First-principles data

1. B6NP4As in P3m1: GFN1-xTB (tight binding) G$_H$ 121.5 GPa, Young's modulus E in the Hill approximation 297.2 GPa, c$_{11}$ 337.6 GPa, c$_{12}$ 119.1 GPa, c$_{13}$ 59.27 GPa, c$_{33}$ 458.2 GPa
2. Mg-Ru-In compound Mg$_5$Ru$_4$In in P4/mmm: GGA-PBEsol E$_{form}$ 0.21 eV/atom